Compound	Space group	Case	Functional	Result
PdCuGa	-	film with its surfaces parallel to the (100) planes, approx. thickness 8 Å, Li instead of the outermost Cu	r²SCAN	work function 3.60 eV
InGa$_6$AlN$_8$	F$\bar{4}$3m	neutral N vacancy ($\mathrm{V_{N}}$) (next to 1 Al and 3 Ga), 32-atom simulation cell	RS-DDH	calculated widest gap near the Fermi level 1.734 eV; calculated gap between filled and empty levels 0.000 eV